Calculated properties

According to HSE12s, La4PtIn3 [Pmm2] (on the lattice of La4NiIn3) has a density of states within about 0.2 eV of the Fermi energy of 0.685 states/eV per atom.

At the HISS+SOC level, In2Te [Cmcm] shows a density of states within about 0.2 eV of the Fermi energy of 0.280 states/eV per atom.

At the PBEsol level, Cu2PbTe3 [Imm2] shows a density of states within about 0.2 eV of the Fermi energy of 0.554 states/eV per atom, a Voigt–Reuss–Hill shear modulus of 13.23 GPa, a modulus of elasticity (Hill average) of 36.48 GPa, a Poisson's ratio (Hill) of 0.379, a polycrystalline longitudinal sound velocity of 3.144 km s⁻¹ and a speed of sound (shear waves, polycrystal) of 1.388 km s⁻¹.

At the HSE06 level, BaAsF [Cmcm] (-2% biaxial strain in the (001) plane) (remark: doubtful) shows a density of states within about 0.2 eV of the Fermi energy of 0.150 states/eV per atom.

According to AM05, PdIn [P213] has a density of states within about 0.2 eV of the Fermi energy of 0.289 states/eV per atom.

According to r2SCAN+SOC, NbTaSi2C4 [P3m1] (-1.6% uniaxial strain along [11-20]) has a density of states within about 0.2 eV of the Fermi energy of 0.355 states/eV per atom, an energy relative to the unstrained structure of 3.497 meV per atom and a uniaxial stress σ (positive in tension) of -5.719 GPa.

At the LDA level, TaMoS3Te [P3m1] (+2% biaxial strain in the (0001) plane) shows a density of states within about 0.2 eV of the Fermi energy of 0.623 states/eV per atom and a maximum local spin moment of 0.000 μ_B.

According to r2SCAN, SrAg2GaS4 [I-42m] has a density of states within about 0.2 eV of the Fermi energy of 0.351 states/eV per atom.

At the r2SCAN level, Cu2Al3 [P-3m1] (+2% uniaxial strain along [11-20]) shows a density of states within about 0.2 eV of the Fermi energy of 0.220 states/eV per atom, an energy relative to the unstrained structure of 3.034 meV per atom and a uniaxial stress σ (positive in tension) of 3.127 GPa.

At the LDA level, In5N3Sb2 [R-3m] shows a density of states within about 0.2 eV of the Fermi energy of 0.312 states/eV per atom.

At the HSE06 level, dimanganese phosphide [P4/nmm] (remark: not the ground state) shows a density of states within about 0.2 eV of the Fermi energy of 0.221 states/eV per atom, a spin polarization around the Fermi energy of -18.72 % and a maximum local spin moment of 4.402 μ_B. Measurements on Mn2P (hexagonal, P-62m) find an ordered moment of 1.68 μB (for Mn, 4.2 K, Mn II site).

According to r2SCAN+SOC, SrIn4 [I4/mmm] has a density of states within about 0.2 eV of the Fermi energy of 0.229 states/eV per atom.